Simulation summary

## Ti2Co3Zn2 [R-3m]
r²SCAN results
formation enthalpy: -0.18 eV atom⁻¹

## Nb<sub>3</sub>Ni<sub>2</sub> [I4/mmm, No. 139]
r²SCAN results
formation enthalpy: -0.09 eV atom⁻¹

## YScB<sub>4</sub> [Immm, No. 71]
r²SCAN results
formation enthalpy: -0.72 eV atom⁻¹

## KBaHI<sub>2</sub> [P4/nmm, No. 129]
r2SCAN+rVV10 results
formation enthalpy: -1.53 eV atom⁻¹

## Ca<sub>2</sub>AgGa<sub>3</sub>Al<sub>4</sub> [P-4m2, No. 115]
r²SCAN results
formation enthalpy: -0.36 eV atom⁻¹

## La<sub>3</sub>NiIn [C2/m, No. 12]
r²SCAN results
formation enthalpy: -0.38 eV atom⁻¹

## RbPuVCl<sub>6</sub> [P-31c, No. 163]
r2SCAN+U+rVV10 results
formation enthalpy: -2.09 eV atom⁻¹

## Li<sub>5</sub>FeSi<sub>2</sub>O<sub>8</sub> [C2, No. 5]
r2SCAN+U results
formation enthalpy: -2.57 eV atom⁻¹

## Rh<sub>4</sub>Si<sub>3</sub>P [Pm, No. 6]
r²SCAN results
formation enthalpy: -0.84 eV atom⁻¹

## PuAsOSe2 [Pccm]
r²SCAN results
formation enthalpy: -1.61 eV atom⁻¹

## Y<sub>4</sub>AgGa<sub>3</sub> [P4/mmm, No. 123]
r²SCAN results
formation enthalpy: -0.58 eV atom⁻¹

## CaSc3Au4 [R-3m]
r²SCAN results
formation enthalpy: -0.82 eV atom⁻¹

## CsLaIn<sub>2</sub>Cl<sub>6</sub> [R3, No. 146]
r2SCAN+rVV10 results
formation enthalpy: -1.95 eV atom⁻¹

## Sr2CaPt7B2 [R-3m]
r²SCAN results
formation enthalpy: -0.89 eV atom⁻¹

## Sc<sub>2</sub>PtAg [P4/mmm, No. 123]
r²SCAN results
formation enthalpy: -0.80 eV atom⁻¹

## Sc<sub>3</sub>Co<sub>2</sub>Ge<sub>3</sub> [Cmcm, No. 63]
r²SCAN results
formation enthalpy: -0.73 eV atom⁻¹

## SrCu4S3 [Cmcm]
r²SCAN results
formation enthalpy: -0.75 eV atom⁻¹

## Li<sub>3</sub>Ca<sub>2</sub>TaO<sub>6</sub> [C2/m, No. 12]
r²SCAN results
formation enthalpy: -2.84 eV atom⁻¹

## SrCa<sub>3</sub>Sn<sub>4</sub>O<sub>12</sub> [Pm, No. 6]
r²SCAN results
formation enthalpy: -2.49 eV atom⁻¹

## KTb(C<sub>2</sub>O<sub>4</sub>)(SO<sub>4</sub>)·H<sub>2</sub>O [P2<sub>1</sub>/c, No. 14]
r2SCAN+rVV10 results
formation enthalpy: -1.93 eV atom⁻¹

## Na2Ag2PaTe4 [C2/m]
r2SCAN+rVV10 results
formation enthalpy: -0.80 eV atom⁻¹

## C<sub>3</sub>H<sub>9</sub>IN<sub>6</sub>O [P-1, No. 2]
r2SCAN+rVV10 results
formation enthalpy: -0.39 eV atom⁻¹

## BaSeS2 [C2/c]
r2SCAN+rVV10 results
formation enthalpy: -1.22 eV atom⁻¹

## ZrVB<sub>4</sub> [Pbam, No. 55]
r²SCAN results
formation enthalpy: -0.84 eV atom⁻¹